* orthorhombic ordered Ge0.5Si0.5O2 (Pmn21, no. 31): MACE-MPA-0+D3(BJ) (machine-learned potential) ΔH_f -2.37 eV atom⁻¹